Computed values

HSE06 ΔSCF on r2SCAN+rVV10 geometries run on amorphous SiO2 with 4.1 Si-CH3 per nm², C atom (in a molecule with no bond to the surface; bonded to 3 H and C; one of 4 alike) of intact adsorbed Si(OEt)4, coverage 0.69 per nm² (remark: not checked against measurements; one small patch, and a learned potential made the glass) finished: core-level C 1s binding-energy shift (relative to C bonded to 3 H and C in gaseous Si(OEt)4) = -1.11 eV